Computed values

When InAl6Sb3As4 (C2/m, #12) is calculated with OFR2, the V/N is 20.9 A^3/atom.
When BaInGeH (P3m1) (on the lattice of SrInGeH) is calculated with HSE06, the lowest zone-center optical phonon frequency (negative if imaginary) is 102.3 cm^-1.
When Pb6CdSTe6 (R3m, #160) is calculated with GFN1-xTB (tight binding), the lowest zone-center optical phonon frequency (negative if imaginary) is 32.65 cm^-1.
We ran HSE06 on HfAgPtZn (I-4m2) and found that its C13 is 144.1 GPa, its C33 is 168.8 GPa, its C44 is 47.08 GPa and its Poisson's ratio (Hill) is 0.415.
When AgIn2NiSb2 (F222) is calculated with PBEsol (remark: doubtful: it relaxed to a cell whose proportions differ from the given one's by over 8%), the V/N is 20.6 A^3/atom.
When GaSiO3 (P-31m) is calculated with PBEsol, the Debye temperature derived from elastic moduli is 613.5 K.
When Zn2GeTe4 (I-4, #82) is calculated with HSE06, the V/N is 30.4 A^3/atom.
When SrGaAlS4 (P4/nbm) is calculated with HSE06, the V/N is 23.9 A^3/atom.